Computed values

Calculations on B8P6SbAs in Amm2 with r2SCAN yield a hole mass (harmonic mean over directions) of 0.266 m_e.

Experiment gives SnSe (Pnma) a hole mass of 0.15 m_e (orthorhombic, distorted NaCl). Calculations on alpha-SnSe in Pnma with rev-vdW-DF2 yield a hole mass (harmonic mean over directions) of 0.266 m_e.

Calculations on SrCaB4C4 in P4/nbm with r2SCAN yield a hole mass (harmonic mean over directions) of 0.519 m_e and an energy relative to the I422 order of -12.60 meV/atom.

With HSE06, we obtain for the lithium iridium oxide Li4IrO4 in I4/m (remark: not the ground state; doubtful) a hole mass (harmonic mean over directions) of 0.869 m_e.

With r2SCAN, we obtain for defect chalcopyrite CdAl2Se4 in I-4 (+1.6% biaxial strain in the (001) plane, other dimensions held) (remark: doubtful) a hole mass (harmonic mean over directions) of 1.893 m_e.

With rVV10, we obtain for CH8N4O4Se in P-1 (remark: doubtful) a hole mass (harmonic mean over directions) of 4.212 m_e.

Calculations on Al7PAs6 in R3m with LDA yield a hole mass (harmonic mean over directions) of 0.255 m_e.

Calculations on the lead indium oxide PbIn2O4 in Fd-3m with BEEF-vdW yield a hole mass (harmonic mean over directions) of 1.495 m_e, a shear modulus (Hill average) of 25.00 GPa, a Young's modulus (Hill average) of 69.66 GPa, an elastic constant C11 of 137.6 GPa and an elastic constant C12 of 94.56 GPa.

With GLLB-SC, we obtain for Na2Ta2Se3S in P3m1 (under biaxial strain of +2% in the (0001) plane) a hole mass (harmonic mean over directions) of 0.785 m_e.

With LDA, we obtain for the gallium fluoride Ga2F3 in C2/m (remark: doubtful) a hole mass (harmonic mean over directions) of 2.241 m_e.

Calculations on BaSbAsO6 in P312 with SCAN (remark: doubtful) yield a hole mass (harmonic mean over directions) of 3.076 m_e.

With r2SCAN, we obtain for TlPbI2Br in Pmmm a hole mass (harmonic mean over directions) of 0.380 m_e.

With r2SCAN, we obtain for Mg3Hg2SeTe4 in R3m (under biaxial strain of +1% in the (0001) plane) a hole mass (harmonic mean over directions) of 0.216 m_e, an energy relative to the unstrained cell of 1.520 meV/atom and a mean in-plane stress, positive in tension of 0.742 GPa.

With r2SCAN, we obtain for NaLiBeGeSe4 in I-4 (+1% [001] uniaxial strain) a hole mass (harmonic mean over directions) of 0.642 m_e.

Calculations on the yttrium scandium indium nitride YSc2In2N5 in R3m with PBEsol yield a hole mass (harmonic mean over directions) of 0.410 m_e.

With r2SCAN, we obtain for ThNF in R-3m a hole mass (harmonic mean over directions) of 1.092 m_e, a shear modulus (Hill average) of 66.92 GPa, a Young's modulus (Hill average) of 174.3 GPa, an elastic constant C11 of 248.0 GPa and an elastic constant C12 of 114.8 GPa.

With rev-vdW-DF2, we obtain for Hf3ZrS8 in R-3m a hole mass (harmonic mean over directions) of 0.728 m_e.

Calculations on CaTlO6I in P312 with PBEsol (remark: doubtful) yield a hole mass (harmonic mean over directions) of 3.655 m_e.

With r2SCAN, we obtain for SiSn in P3m1 (-1.5% biaxial strain in the (0001) plane) a hole mass (harmonic mean over directions) of 0.142 m_e, an energy relative to the unstrained cell of 6.067 meV/atom and a mean in-plane stress, positive in tension of -2.430 GPa.

With TASK, we obtain for C2Cl3N in Cmc2_1 (at a pressure of 3 GPa) a hole mass (harmonic mean over directions) of 1.957 m_e.

With PBEsol, we obtain for ZrGeO4 in Cm (lattice fixed to that of TiGeO4) (remark: doubtful) a hole mass (harmonic mean over directions) of 5.712 m_e.

With vdW-DF-cx, we obtain for LaTaN2O in Fmmm a hole mass (harmonic mean over directions) of 0.295 m_e.

Calculations on C6H6INO in P2_1 (at a pressure of 0.5 GPa) with r2SCAN+D3(BJ) yield a hole mass (harmonic mean over directions) of 1.550 m_e.

With GFN1-xTB (tight binding), we obtain for Ge3SiC4 in P-6m2 (-1% [11-20] uniaxial strain) (remark: doubtful: it relaxed to a cell whose proportions differ from the given one's by over 8%) a hole mass (harmonic mean over directions) of 1.813 m_e, an energy relative to the unstrained cell of 1.728 meV/atom and a uniaxial stress, positive in tension of -2.983 GPa.